DFT results

1. SnRbCl3(010) surface (Amm2, orthorhombic), 19.0 Å thick film: MS0 (remark: doubtful: it includes the strain energy of another functional's geometry) surface energy per unit area -0.01 J m-2
2. HfPd2Si2 (I4/mmm), (100) surface, 5.8 Å film: DFT (PBEsol) surface energy per unit area 1.95 J m-2
3. IrLi4O5(100) surface (I4/m, tetragonal), 9.9 Å thick film: DFT (PBEsol) (remark: doubtful: the cell's symmetry or starting geometry may have kept it from a lower structure) surface energy per unit area 1.76 J m-2
4. Rb2GeClBr3 (Immm), (100) surface, 10.3 Å film: PBEsol+D3(BJ) (remark: doubtful: it includes the strain energy of another functional's geometry) surface energy per unit area 0.30 J m-2